First-principles data

LiC5H3O4N2·H2O (P1, no. 1) | r²SCAN+rVV10 | minimum interlayer atom–atom distance: 1.70 Å
Pb2MnI6 (P-31m, no. 162) | r²SCAN+U+rVV10 | minimum interlayer atom–atom distance: 4.17 Å
V3SCl7 (Cm, no. 8) | r²SCAN+U+rVV10 | minimum interlayer atom–atom distance: 3.57 Å
HfTe5 (hafnium pentatelluride) (Cmcm, no. 63) | r²SCAN+rVV10 | minimum interlayer atom–atom distance: 4.25 Å
AuBrCl (P2_1/c, no. 14) | r²SCAN+rVV10 | minimum interlayer atom–atom distance: 3.75 Å
NiTeSe4 (C2/m, no. 12) | r²SCAN+rVV10 | minimum interlayer atom–atom distance: 3.44 Å
AsP3 (Cm, no. 8) | r²SCAN+rVV10 | minimum interlayer atom–atom distance: 3.70 Å
Co3IrTe8 (C2/m, no. 12) | r²SCAN+rVV10 | minimum interlayer atom–atom distance: 3.52 Å